DFT results

crystal & case & functional & remark & shift of the vacuum level by the adsorbate (relative to the adsorbate-free surface) [eV] \\
\hline
clean (110) surface of InP & intact adsorbed H2S, coverage = 0.68/nm2 & r2SCAN on r2SCAN+rVV10 geometries & - & -0.13 \\
pristine ($\bar{1}$11) facet of m-ZrO$_{2}$ & intact adsorbed BCl3, coverage = 0.75/nm2 & r2SCAN on r2SCAN+rVV10 geometries & - & 0.71 \\
hydroxylated monoclinic HfO2(-111), with 2.3 terminal OH and 2.3 bridging OH per nm² & intact adsorbed TiF4, coverage 0.76 per nm² & r2SCAN on r2SCAN+rVV10 geometries & - & 0.36 \\
hydroxylated (0001) surface of wurtzite ZnO with 5.6 bridging OH groups per nm² & adsorbed product of the step O-H* + O-GaMe2* → (O)2GaMe* + CH4 (earlier: GaMe3 binds at O-H and loses Me as CH4), coverage = 0.92/nm2 & r2SCAN on r2SCAN+rVV10 geometries & the slab has an unscreened polarization field; the product may have lower forms & 0.98 \\
β-Si$_{3}$N$_{4}$(0001) surface with 6.0 NH$_{2}$ and 6.0 NH groups per nm² & intact adsorbed SiH2(NHtBu)2, coverage = 0.67/nm2 & r2SCAN on r2SCAN+rVV10 geometries & - & 0.27 \\
amorphous SiO2 with 4.1 F per nm² & adsorbed atomic O, coverage 0.69 per nm² & r2SCAN on r2SCAN+rVV10 geometries & one small patch, and a learned potential made the glass; the surface is metastable, as it has a lower form; a bond of the surface opens & 0.04 \\
(2×1)-reconstructed Si$_{0.5}$Ge$_{0.5}$(100) with each dimer atom capped by a single H & adsorbed product of the step Si-H* + ZrCp(NMe2)3 → Si-Zr(C5H5)(NMe2)2* + HNMe2, coverage = 0.82/nm2 & r2SCAN on r2SCAN+rVV10 geometries & one random arrangement of the alloy; the product may have lower forms & -0.84 \\
AlN(0001), with three F for every four top Al atoms & intact adsorbed ZnEt2, coverage 1.00 per nm² & r2SCAN on r2SCAN+rVV10 geometries & the slab has an unscreened polarization field; at best metastable, as a reacted form is lower; a bond of the surface opens & -0.41 \\